First-principles data

When a neutral K monovacancy (V_K) in rhombohedral KNa2Ag3P2 in R-3m, no. 166 (32-atom supercell, referenced to the pure elements) is calculated with PBEsol, the defect formation enthalpy ΔH_f is 1.87 eV. When a neutral O interstitial in Ta2V3W in R-3m (24-atom cell, from the pure elements) is calculated with HSE06 (remark: doubtful: it includes the strain energy of another functional's geometry), the defect formation enthalpy ΔH_f is -1.91 eV.